crystal  symmetry  system  method  remark  result
8-formula-unit anatase TiO2 supercell with 1 Zr substituted for Ti  -  (001) film at +2% biaxial strain, space group P2, the ideal anatase cell's axes a ≤ b  LDA  the same calculation in r2SCAN+rVV10 missed its lab check; the cell is polar, so this may be a frozen ferroelectric's response; r2SCAN+rVV10 missed a lab check of how strain shifts anatase's soft mode  frequency of the a-polarised soft phonon 111 cm-1; wavenumber of the soft transverse optical phonon polarised along b 111 cm-1; c-axis soft-mode frequency 111 cm-1; a-axis soft-mode contribution normalized to the a-axis ionic dielectric constant 0.13; soft-mode dielectric strength normalised to the sum over all polar phonons (E ∥ b) 0.13; soft-mode share of the c-axis lattice permittivity 0.11
amorphous In-Ga-Zn oxide (In:Ga:Zn = 2:2:1)  -  H atom (neighbours In at 1.89 Å (which has 5 O), In at 2.00 Å (5 O); nearest O at 2.52 and 2.55 Å) at interstitial H (charge -1; as H on metal; nearest metals In at 1.9 Å, In at 2.0 Å, Zn at 2.5 Å, Ga at 2.7 Å and Zn at 3.1 Å)  LAK on r2SCAN geometries  such values missed their lab check, which had only other elements; a learned potential made the glass; usually not the lowest form at this charge; includes a lasting rearrangement of the glass  nuclear quadrupole coupling constant C_Q of ²H 0.040 MHz; electric-field-gradient (EFG) asymmetry η 0.78
HZO  Pc  H_i-Ta_Hf complex, polar orthorhombic phase, Hf and Zr in alternate (001) planes, charge -2, C1 symmetry, local vibrational mode: the 2nd highest of 3  r2SCAN  -  proportion of the vibrational mode's kinetic energy localised on the hydrogen of the defect 0.96
NH2/NH-terminated β-Si3N4(0001) with 6.0 NH2 nm⁻² and 6.0 NH nm⁻²  -  surface N atom (bonded to 2 Si, and to In of the adsorbate; 1.5 Å below the adsorbate-free surface's top heavy atom) beside the adsorbed product of the step N-InMe2* + NH3 → N-InMe(NH2)* + CH4 (earlier: InMe3 binds at N-H and loses Me as CH4), areal coverage of 0.67 per square nanometer  r2SCAN+rVV10  the product may have lower forms  N–Si bond length 1.69 Å; substrate–adsorbate bond distance d(N–In) 2.12 Å
the reaction SiCl* → Cl* + Si* on Ir(111)  -  -  r2SCAN+rVV10//rev-vdW-DF2  not checked against measurements  energy change of the surface reaction, each species adsorbed on its own 0.52 eV
Mg:ZrO2 in the antipolar Pbca phase, 3.12 cation% Mg, with compensating V_O on 1.56% of O sites  -  coherent with the (111) plane of the polar phase at -1% biaxial strain, in its own most stable orientation, one SQS supercell (Zr31MgO63)  r2SCAN+rVV10  not checked against measurements  film energy relative to the polar orthorhombic phase (Pca2_1) film -13.9 meV per formula unit
reactant complex of the gas-phase ligand exchange Ir(MeCp)(cod) + AlH3 → IrH(cod) + AlH2(MeCp)  -  singlet; cod: 1,5-cyclooctadiene  PW6B95-D3(BJ)//ωB97X-D3(BJ)  not checked against measurements  enthalpy change from the free reactants at 298 K -77.3 kJ/mol
solid C8H18Si2 (SMILES C[Si](C)(C)C#C[Si](C)(C)C)  -  molecular crystal, space group P21/c, 2 formula units per primitive cell  rev-vdW-DF2  -  d_avg(Si–C) 1.869 Å; minimum intermolecular C–H distance 2.86 Å; min. intermol. H-H dist. 2.36 Å; minimum intermolecular Si–H distance 3.65 Å
gaseous AlMeF2⁻  -  doublet, anion of: difluoro(methyl)aluminium  ωB97X-D3(BJ)  -  r(Al-C) 2.001 Å; central atom–ligand distance d(Al–F) 1.717 Å; C–Al–F angle 109 deg; θ(F–Al–F) 108 deg
third intermediate in the aqueous cleavage of the Si-O bond of SiF3-OGe(OH)3 (a cluster model of SiGe's oxide) by HF  -  3 further explicit waters, etchant at 1 mol/L, associative path; at this point: adduct  B3LYP-D4/C-PCM  -  Si–O_LG distance (LG: leaving group) 1.871 Å
aqueous cleavage of the Si-Si bond of SiH(OSiH3)(SiH3)-SiH3 (a cluster model of silicon's native oxide) by HF  -  3 added explicit waters, c(etchant) = 1 mol/L, along the associative path  r2SCAN-D4/SMD//B3LYP-D4  this method missed its lab check  ΔG of the reactant complex vs. separated reactants (25 °C) 30.1 kJ/mol; free energy of TS1 with respect to the isolated reactants at 25 °C (Si–F formation with 2 H transfers) 48.2 kJ/mol; G_rel of the intermediate (adduct, 25 °C, separated reactants as reference) 44.5 kJ/mol; ΔG(TS2) vs. separated reactants (Si–Si cleavage, 2 H transfers, 25 °C) 84.0 kJ/mol; Gibbs free energy change from the separated reactants to the product complex at 25 °C -66.4 kJ/mol
a-HfO2 between two TiN(001) contacts (5.2 extra O/nm²)  -  Hf atom (bonded to 7 O at 2.02 to 2.32 Å; 3.1 Å from the defect's centre; 3.1 Å into the amorphous HfO2 from the electrode's outer plane) at Al on N's site (0.7 Å outside the electrode's outer plane) in a stack  LAK ΔSCF on r2SCAN geometries  atoms' shifts narrowly missed their lab check; one small model of the interface; the stack has a lower, rebuilt form; includes a wider rearrangement of the stack; atoms move off their sites; the oxide's binding energies are probably too high  Hf 4f binding-energy shift from gaseous HfF4 (Fermi-level reference for the solid, vacuum-level reference for the gas) -8.43 eV
CuAu-I ordered InGaAs2  -  point defect v_Ga, net magnetization 1 μB (q = -2), 0 μB (q = -3)  HISS  this method missed its lab check  trap level E_t − E_v (-2/-3) 0.77 eV; trap depth E_c − E_t (-2/-3) 0.18 eV
MoO2(NH)Cl* dissociation to MoO2NCl* and H* on the Mo/N termination of β-Mo2N(001)  -  -  r2SCAN+rVV10//rev-vdW-DF2  the same calculation in rev-vdW-DF2 missed its lab check; the program warned about an electronic state  activation energy from the adsorbed reactant 1.44 eV
amorphous In-Ga-Zn oxide (In:Ga:Zn = 5:1:6)  -  Zn atom (bonded to 4 O; 3.75 Å from the defect) at interstitial H (charge +1; as a hydroxyl; nearest metals Zn at 2.5 Å, Zn at 2.6 Å, In at 2.6 Å, In at 2.6 Å and In at 2.8 Å)  HSE06 on r2SCAN geometries  such values missed their lab check; a learned potential made the glass  nuclear quadrupole coupling constant C_Q of ⁶⁷Zn 14.0 MHz
amorphous TiO2 with 4.1 OH per nm²  -  reaction Ru(tmm)(CO)3 → Ru(tmm)(CO)2* + CO (Ru(tmm)(CO)3 = tricarbonyl(trimethylenemethane)ruthenium) at a full inhibitor layer of acetic acid (bound by AcOH + OH* → C2H3O2* + H2O; 4.1 per nm²), 1.46 nm² cell, gas at 10 Pa  transition-state theory on HSE06-D3(BJ)//r2SCAN+rVV10  not checked against measurements; an unconfirmed saddle; one patch of a glass that a learned potential made; with estimated vibrations  Arrhenius parameter E_a for the rate constant from the adsorbed state at 250 °C 1.91 eV; common logarithm of the forward reaction rate coefficient (per second, from the adsorbed state) at 250 °C -5.7; base-10 logarithm of the reverse rate coefficient in s⁻¹ at 250 °C 8.7; log10 of the reaction probability at 250 °C -15.7
Cl on a Co site at the Σ5 (310)[001] symmetric tilt grain boundary of CaF2-type CoSi2  -  area per solute atom of 0.89 nm²  r2SCAN  not checked against measurements; the host has moments that may be an artifact; the fracture surfaces are metastable  solute-induced change in the work of separation per solute atom in the Rice-Wang model, solute staying where cleavage leaves it (negative = embrittling) -4.81 eV; ΔW_sep per unit area, no solute redistribution after cleavage -0.86 J m-2; free surface segregation energy E_seg (bulk CoSi2 substitutional reference, solute not moved from its as-cleaved site, exothermic negative) -5.56 eV
O-site N in amorphous Ga-Zn mixed oxide ([Ga]:[Zn] = 1:2)  -  parent site O, CN = 4: Ga (1.89 Å), Zn (1.96, 2.01, 2.02 Å)  HSE06 (relaxed in HSE06)  a learned potential made the glass; not checked against measurements, and a related check on crystals missed; one site in one model  O-vacancy filling reaction energy vs. ½N2 (q_empty = 0, q_filled = -1, E_F at CBM, favorable below zero) 0.19 eV; O-vacancy filling reaction energy vs. ½N2 (q_empty = +2, q_filled = -1, E_F at CBM, favorable below zero) -0.37 eV
BHOH(ads) → BOH(ads) + H(ads) on the Ru(0001) surface  -  -  r2SCAN+rVV10//rev-vdW-DF2  not checked against measurements; a bond is so stretched that an adsorbate may be little more than its pieces  energy change of the surface reaction, each species adsorbed on its own -0.18 eV
polar Pca2₁ Hf0.5Zr0.5O2 with anion-site N at 3.12% and charge-compensating O vacancies at 1.56% of the O sites  -  (001) film, 0% biaxial strain, one Hf16Zr16O61N2 SQS  PBEsol  not checked against measurements  mean static dielectric constant at fixed strain 24.0; static dielectric constant perpendicular to the film plane at constant strain 24.9; tr(ε_∞)/3 5.41; low-frequency dielectric constant along [100], the long axis, at constant strain 21.3; ε_b at fixed strain (static) 25.7; ε_cc(0) at fixed strain, c being the polar axis 24.9
clean W(110)  -  reaction HfCp(NMe2)3 → Hf(C5H5)(NMe2)2* + NMe2* (HfCp(NMe2)3 = (cyclopentadienyl)tris(dimethylamido)hafnium) at a full inhibitor layer of benzaldehyde (bound by benzaldehyde → C7H5O* + ½ H2; 2.0 per nm²), in-plane cell area 1.48 nm², pressure of the gas 10 Pa  transition-state theory on rev-vdW-DF2//r2SCAN+rVV10  not checked against measurements; from a constrained structure, not a true saddle; the inhibitors move aside, over an unknown barrier; with estimated vibrations  common logarithm of the forward reaction rate coefficient (per second, from the adsorbed state) at 250 °C -22.1
Be-doped wurtzite AlN with 12.5% cation substitution and compensating N vacancies on 4.17% of N sites  -  zero stress, one Al42Be6N46 special quasirandom structure (SQS)  HSE06  not checked against measurements  a-axis lattice parameter 3.091 Å; c lattice parameter 4.933 Å
amorphous Al2O3 with 7.2 OH per nm²  -  reaction O-H* + BCl3 → O-BCl2* + HCl, 1.11 nm² cell  optB88-vdW//r2SCAN+rVV10  r2SCAN+rVV10 missed its lab check on barriers; a lower path may exist; one patch of a glass that a learned potential made; other bonds change too; the saddle may be that of another motion; the slab has a lower form  ΔE‡ relative to the separated reactants -1.04 eV
gaseous AlMe(NH2)2  -  name: diamido(methyl)aluminium  PBE0-D3(BJ)//ωB97X-D3(BJ)  -  vertical ionization potential 8.86 eV